{"formula": "reaction Cu(P(CH3)3)(Cp)* → Cu(Cp)* + P(CH3)3* on Al/Cu-terminated η2-CuAl(001) (axes b < c < a)", "xc": "rev-vdW-DF2", "Cu-P distance in the transition state (breaking bond) [Å]": 2.59, "magnitude of the transition state's imaginary frequency (rigid slab) [cm-1]": 58, "net Bader charge on the adsorbate in the transition state [e]": -0.85, "zero-point correction to the forward barrier [eV]": -0.01}